| formula | symmetry | system | method | result |
|---|---|---|---|---|
| trigonal Mg4Zn2STe5 | P3m1, No. 156 | lattice fixed to that of Mg4Sn2STe5 | r²SCAN | nearest-neighbor distance averaged over all atoms 2.760 Å; ⟨d⟩ from the Zn site to its 6 NNs 2.992 Å |
| tetragonal Hf2CrZn | P4/mmm, No. 123 | lattice fixed to that of Ti2CrZn | r²SCAN | nearest-neighbor distance averaged over all atoms 2.648 Å; ⟨d⟩ from the Hf site to its 14 NNs 2.845 Å |
| Hg6S4SeTe | P3m1 | on the lattice of Cd6S4SeTe | r²SCAN | nearest-neighbor distance averaged over all atoms 2.581 Å; ⟨d⟩ from the Hg site to its 4 NNs 2.619 Å |
| hexagonal CrPt3 | P63/mmc, No. 194 | spin spiral with a rotation angle of 90° | PBEsol | nearest-neighbor distance averaged over all atoms 2.707 Å |
| monoclinic Ge2SnSe2Te2 | C2/m, No. 12 | lattice fixed to that of Ge2PtSe2Te2 | rev-vdW-DF2 | nearest-neighbor distance averaged over all atoms 2.629 Å; ⟨d⟩ from the Sn site to its 6 NNs 2.918 Å |
| monoclinic InB3P3As | Cm, No. 8 | +1% (001) biaxial strain, out-of-plane dimension fixed | r²SCAN | nearest-neighbor distance averaged over all atoms 2.084 Å; shortest center-to-vertex distance in the In coordination polyhedron 2.384 Å; distance from indium to the furthest atom in its first coordination sphere 2.452 Å |
| C4H10F4SiS2 | P21/c | on the lattice of C4H10F4GeS2 | HSE06+D3 | nearest-neighbor distance averaged over all atoms 1.287 Å; ⟨d⟩ from the Si site to its 4 NNs 1.646 Å |
| Sr2Ca2AsBiO | I4mm | on the lattice of Sr2Ca2SbBiO | HSE06 | nearest-neighbor distance averaged over all atoms 2.805 Å; ⟨d⟩ from the As site to its 9 NNs 3.318 Å |